Computed values

gaseous Mn(MeCp)(CO)3 was studied in PBE0-D3(BJ), where its shortest Mn-C distance, centre to ligand equals 1.776 Å, its longest Mn–C distance from central atom to ligand equals 2.151 Å, its intrinsic atomic orbital charge on the central Mn equals 0.56 e and its Q_Bader of the central Mn equals 0.94 e.

Within PBEsol ΔSCF on r2SCAN+rVV10 geometries, hydroxylated rutile SnO2(110), with 4.7 terminal OH and 4.7 bridging OH per nm² (remark: its lab check passed, but had no case like this) is found to have an interior O 1s BE (depth ≈ 7 Å, vs. E_vac, one-point calibration to experiment) of 535.94 eV.

Within B2GP-PLYP-D3(BJ)//ωB97X-D3(BJ), the gas-phase ion-pair formation e⁻ + AlH(SMe) → Al(SMe)⁺ + H⁻ + e⁻ (remark: not checked against measurements) is found to have a thermochemical onset at 0 K of 9.40 eV.

Within r2SCAN, self-trapped holes (a peroxide at charge +2) in amorphous Ga-Zn oxide (Ga:Zn = 1:5) (mean over sites at the top of the valence band) (remark: a learned potential made the glass; not checked against measurements, and a related check on crystals missed) is found to have a (2+/0) CTL below the CBM of 1.66 eV and a (2+/0) CTL above the VBM of -0.32 eV.

Within a mean-field microkinetic model on RPBE//rev-vdW-DF2 (worse than guessing on published processes), thermal ALD of Rh on Rh(111) from RhCl3, then AlH3(N(CH3)3) (doses: 10 Pa for 2 s then 100 Pa for 10 s, with 5 s purges) (remark: this model missed its lab check; some by-products' volatility is assumed; saturation is unsure, as dense layers rebuild the surface; growth, with solid RhAl favoured; the co-reactant alone keeps depositing its own metal) is found to have a net Rh gain per ALD cycle at a substrate temperature of 100 °C of 1.3 atoms/nm².

Within r2SCAN+rVV10, the reaction BuCCH → C6H9* + H* (by C-H scission, opening one of the surface's Si-O bonds; BuCCH = 1-hexyne) on amorphous SiO2 with 4.1 OH per nm² (1.45 nm² cell) (remark: not checked against measurements; one patch of a glass that a learned potential made; the slab has a lower form) is found to have a reaction energy before product desorption, relative to the separated reactants, with the surface annealed of -0.35 eV.

single Ca atom on freestanding 1H-WSe2 monolayer with an Se divacancy formed by removing the top and bottom Se atoms of one column was studied in HSE06+rVV10 on r2SCAN+rVV10 geometries (remark: not checked against measurements), where its Eb for penetration through the sheet, from the landing site equals 4.07 eV.

charge-compensated Al-doped tetragonal ZrO2 (P42/nmc) with Al on 6.25% of cation sites and vacancies on 1.56% of O sites (in-plane cell vectors of the polar phase's (001) plane scaled by -1% biaxial strain, own orientation of lowest energy, one special quasi-random Zr30Al2O63 cell) was studied in LDA (remark: the same calculation in r2SCAN+rVV10 missed its lab check), where its εr^S (static, mean) equals 34.5, its static permittivity normal to the film at fixed strain, with its fourfold axis in the film's plane equals 41.8, its minimum principal value of the static relative permittivity tensor at fixed strain equals 20.7, its middle eigenvalue of the static dielectric tensor at fixed strain equals 40.3 and its largest principal static dielectric constant at fixed strain equals 42.4.

the reaction Si3H8* + Cl* → SiH3SiH2SiH2* + HCl* on Si-terminated NiSi2(111) was studied in r2SCAN+rVV10//rev-vdW-DF2 (remark: the same calculation in rev-vdW-DF2 missed its lab check), where its activation energy Ea (reference: reactants adsorbed separately) equals 1.55 eV.

Within PBE0-D3(BJ)//ωB97X-D3(BJ), gaseous NbO2⁻ (singlet, anion of: niobium dioxide) is found to have a S–T gap E_triplet − E_singlet (without ZPVE) of 0.15 eV.

Within PBEsol (partly with r2SCAN force constants) + T-matrix and Boltzmann transport, the Pt(Al) defect in aluminum nitride (neutral defect with 3 unpaired electrons, concentration 1 × 10²⁰ cm⁻³, T = 300 K, RTA) (remark: the same calculation in r2SCAN missed its lab check; leaves out scattering by the defect's spin or reorientation) is found to have a frequency below which phonons contribute 50% of κL of 6.4 THz and a phonon mean free path Λ corresponding to a normalized cumulative thermal conductivity of 50% of 69 nm.

The Os(i) defect in silicon (charge -1, spin 1/2, about D2d symmetry, nucleus: Os with 10 Si at 2.46 to 2.71 Å, part of the defect and with the most spin) was studied in HSE06 (remark: transition-metal guests' couplings missed their lab check; the orbital term is left out, and may be large; the isotropic part lacks core polarization; in a test radical the isotropic part was over 25% off the all-electron value), where its dipolar hyperfine coupling constant T of ¹⁸⁹Os (A∥ = A_iso + 2T) equals -29.3 MHz.

Within RPBE//rev-vdW-DF2, the reaction C2H2* → 2 CH* on Si-terminated tetragonal MoSi2(112) precovered with 7.3 Si per nm² (slab cell with a surface area of 1.24 nm²) (remark: the surface itself rearranges; the layer rearranges into a lower form than its reference; the barrier may be too high, as the path starts above the reactants' lowest state; counts from the reactant's rearranged layer; the top may be too high, as its layer is in a higher form than the reactant's; the search may have missed a lower arrangement of the layer) is found to have a barrier height from the adsorbed reactant to the transition state of 2.03 eV.

A surface O atom (bonded to H and 2 Al, and to Zr of the adsorbate; donating 2 H bonds to O; level with the adsorbate-free surface's top heavy atom; one of 3 alike) beside intact adsorbed ZrCl4 on hydroxylated α-Al2O3(0001) surface with 15.3 bridging OH groups per nm² (θ = 0.73 nm⁻²) was studied in PBEsol ΔSCF on r2SCAN+rVV10 geometries (remark: its lab check passed, but had no case like this), where its O 1s XPS binding energy referred to the vacuum level of the surface before adsorption and calibrated to a single measured peak equals 536.05 eV and its EB(O 1s) − EB(substrate O 1s) equals 1.71 eV.

the reaction Ru(PhEt)(chd)* → Ru(cyclo[CH2CHCHCHCHCH])(PhEt)* + H* on Ru(10-15) (PhEt: ethylbenzene, chd: 1,3-cyclohexadiene) was studied in harmonic transition-state theory on RPBE//rev-vdW-DF2 (remark: a bond is so stretched that an adsorbate may be little more than its pieces), where its log₁₀ of the forward rate constant kf (s⁻¹) at 200 °C equals 9.6, its log₁₀ of the forward rate constant kf (s⁻¹) at 300 °C equals 10.2 and its log₁₀ of the forward rate constant kf (s⁻¹) at 400 °C equals 10.7.

Within scalar-relativistic r2SCAN, a single gas-phase pair of neutral Co and Ni atoms (lowest-energy electronic solution found) is found to have a HOMO energy at 1.2 Å of -4.03 eV, a HOMO energy at 1.3 Å of -3.81 eV, a HOMO energy at 1.4 Å of -3.19 eV, a HOMO energy at 1.5 Å of -2.78 eV, a HOMO energy at 1.6 Å of -2.98 eV and a HOMO energy at 1.8 Å of -3.24 eV.

Within ωB97X-D3(BJ), gaseous GeH2⁻ (doublet, anion of: germylene) is found to have a harmonic wave number ν̃ of vibration 1 of 3 in order of increasing energy of 902 1/cm, a harmonic wave number ν̃ of vibration 2 of 3 in order of increasing energy of 1780 1/cm and a harmonic wave number ν̃ of vibration 3 of 3 in order of increasing energy of 1784 1/cm.

Within r2SCAN-D4//ωB97X-D3(BJ), the product complex of the gas-phase ligand exchange NbF5 + Al(N(CH3)2)3 → Nb(N(CH3)2)F4 + Al(N(CH3)2)2F (spin singlet) (remark: not checked against measurements) is found to have an enthalpy minus the summed enthalpies of the isolated reactants, all at 298 K of -229.4 kJ mol⁻¹.

Within rev-vdW-DF2, the conversion of adsorbed CH2CHCCH and adsorbed oxygen into adsorbed CHCHCCH and adsorbed OH on Mo(110) (remark: not checked against measurements) is found to have a reaction energy with each species adsorbed separately of 0.78 eV.

Within ωB97M-V//ωB97X-D3(BJ), gaseous GeMe3(NH2) (name: aminotrimethylgermane) is found to have a nitrogen 2p content of the orbital vacated by vertical electron removal of 69 %, a carbon 2p content of the orbital vacated by vertical electron removal of 22 % and an RMS radius of the vertically ionized orbital of 1.8 Å.

Within one-shot HSE06 on r2SCAN+rVV10 orbitals and geometries, a free-standing (011) film of 12 cation layers cut from polar orthorhombic (Pca21) ZrO2 (polar axis c, with 1 × (F⁻ added on the positive face and O replaced by F on the negative face) per 38 Å² cell) (remark: not checked against measurements) is found to have a specific surface energy (mean of both faces, relative to the crystal and free HF and H2O at 0 K) of 0.8 J m⁻², an excess energy over the bulk monoclinic (P21/c) polymorph and free HF and H2O molecules at 0 K of 224.3 meV per cation and a bulk energy of the parent phase with respect to monoclinic P21/c bulk of 62.4 meV per cation.

Within transition-state theory on optB88-vdW//r2SCAN+rVV10, the reaction O-H* + HfCpCl3 → O-Hf(C5H5)Cl2* + HCl (HfCpCl3 = trichloro(cyclopentadienyl)hafnium) at a full inhibitor layer of (dimethylamino)trimethylsilane (bound by SiMe3(NMe2) + H* → SiC3H9* + C2H7N; 2.5 per nm²), less one molecule per cell, on amorphous HfO2 with 6.7 OH per nm² (1.19 nm² cell, gas at 10 Pa) (remark: not checked against measurements; one patch of a glass that a learned potential made; with estimated vibrations) is found to have an activation energy for reaction out of the adsorbed state from the Arrhenius equation at 250 °C of 1.13 eV, a log10 k_fwd (k_fwd in s⁻¹, adsorbed reactant) at 250 °C of 3.2, a log10(k_−1/s⁻¹) for the reverse step at 250 °C of 10.6 and a base-10 logarithm of the reactive sticking coefficient, 250 °C of -3.7.

Within r2SCAN+rVV10, bis(ethylcyclopentadienyl)ruthenium adsorbed on a full inhibitor layer of butanal (bound by butanal → C4H7O* + ½ H2; 4.0 per nm²) on clean W(110) surface (in-plane cell area 1.48 nm²) (remark: not checked against measurements) is found to have an energy change on adsorption of the intact molecule (negative if bound) of -0.68 eV.

Within ωB97M-V/SMD//B3LYP-D4 with 12 explicit outer waters, the aqueous half-reaction [Mn(OH)(H2O)5]²⁺ + H⁺ + e⁻ ⇌ [Mn(H2O)6]²⁺ (remark: the method's mean absolute error on like measurements is 0.19 V; a structure keeps a stray imaginary mode) is found to have an E°_red (vs. SHE) of 1.49 V.

the reaction AlH2I* → AlHI* + H* on Al-terminated γ-TiAl(110) was studied in rev-vdW-DF2 (remark: this method missed its lab check), where its transition-state energy referenced to the vapor-phase reactant equals -2.12 eV.

Within r2SCAN on r2SCAN+rVV10 geometries, Y in place of Hf paired with a vacancy of O at the 180° domain wall on (100) in polar orthorhombic (Pca21) HfO2 (with the tetragonal pattern kept and the polar layers in register, charge +1, defect at (0.5, 0, 0.5) and (0.25, -0.25, 0.75) of the non-polar parent's cell, 3-fold O site, one defect per 51 Å² of wall) (remark: not checked against measurements; the wall slides freely from some places; the fixed cell favours places midway through a step; uncorrected for its images' field, which can attract the wall) is found to have a trapping energy of the defect at the domain wall, positive if attractive of 0.512 eV.

Within PBE0-D3(BJ), the gas-phase reaction Pb(NEt2)2 → PbH(NEt2) + EtN=CHMe is found to have an imaginary frequency of the transition state (absolute value) of 730 1/cm, a dTS(C-H), breaking bond of 1.753 Å, a dTS(Pb-N), breaking bond of 2.386 Å and an interatomic distance between lead and hydrogen in the transition state, for the bond that forms of 1.977 Å.

Within CCSD(T)//PBE0-D3(BJ), the gas-phase reaction CH2 → CH + H is found to have a bond dissociation enthalpy, ΔH_298 of 417.8 kJ mol⁻¹.

the process e⁻ + Ir(SiH3)(CO) → Ir(SiH3)⁻ + CO (DEA, gas phase) was studied in CCSD(T)//ωB97X-D3(BJ) (remark: not checked against measurements), where its thermochemical onset at 0 K equals 0.47 eV.

Within B3LYP-D4/C-PCM, the intermediate species in Si–O bond rupture through attack of OH⁻ on Si(OH)3-OSiH3 (a molecular model of SiO2) in aqueous medium (4 further explicit waters, etchant at 1 mol/L, associative path; at this point: adduct) is found to have an internuclear distance of the scissile Si–O bond to the leaving group of 1.793 Å.

a single gas-phase pair of neutral H and Ne atoms (lowest electronic state found, head-on collision, vs. center-of-mass energy) was studied in scalar-relativistic MP2 (remark: not checked against measurements), where its minimum internuclear distance at a collision energy of 1000 eV equals 0.0887 Å.

A surface Ru atom (bonded to 6 Al and 4 Ru, and to Si of the adsorbate; 0.1 Å above the adsorbate-free surface's top heavy atom; one of 2 alike) beside intact adsorbed SiF2 on bare RuAl(110) (coverage 1.00 per nm²) was studied in r2SCAN+rVV10, where its distance from Ru to its nearest bonded Al neighbour equals 2.57 Å, its length of the longest ruthenium–aluminum bond equals 2.64 Å, its length of the shortest ruthenium–ruthenium bond equals 2.87 Å, its maximum Ru–Ru bond length equals 3.07 Å and its d(Ru–Si_ads) equals 2.36 Å.